r2SCAN predicts that Zr2OsPt in Amm2 has a mean atomic volume of 19 A^3/atom.

r2SCAN gives Ni₂TeO₆ in No. 136 a highest magnetic moment on any atom of 0.96 μB, a magnetization of 0.00 T and an energy gain of the FM state over the most stable alternative spin configuration of -10 meV per magnetic atom.